Simulation summary

[a mean-field microkinetic model on rev-vdW-DF2 (worse than guessing on published processes)] thermal ALD of rhodium films on Rh(211) from Rh(CH₂CHCH₂)₃, with H₂O as the second reactant, doses: 10 Pa for 2 s then 100 Pa for 10 s, with 5 s purges (remark: this model missed its lab check; every site acts as a step edge in the model; the precursor already loosens a ligand as it lands; the model has no sink for the precursor's carbon, so any that stays limits growth; no growth of Rh, with solid C favoured; that may be false, as this functional puts deposition too far uphill): net areal density of Rh atoms added per cycle at 100 °C = 0.00 atoms/nm², net areal density of Rh atoms added per cycle at 200 °C = 0.13 atoms/nm²